Compound, Symmetry, System, Functional, Result
trirutile nickel tantalate, -, "substitutional magnesium impurity at the nickel site, 1 in 4", DD-RSH-CAM, calculated largest energy gap near the Fermi level 4.916 eV; calculated energy gap between occupied and unoccupied states 4.916 eV; net spin magnetisation per cell 6 μB; max. atomic spin moment ms 1.829 μB
Pu4Bi3Sb, Pm-3m, -, LDA, heat of formation -0.40 eV atom⁻¹